Calculations on the isolated neutral Mn–Zn diatomic system (lowest electronic state found, relative to the separated-atom limit) with scalar-relativistic PBE0 (remark: not checked against measurements) yield an interaction energy ΔE_int at 1.2 Å of 38.30 eV, an interaction energy ΔE_int at 1.3 Å of 25.63 eV, an interaction energy ΔE_int at 1.4 Å of 17.21 eV, an interaction energy ΔE_int at 1.5 Å of 11.76 eV, an interaction energy ΔE_int at 1.6 Å of 8.060 eV and an interaction energy ΔE_int at 1.8 Å of 3.878 eV.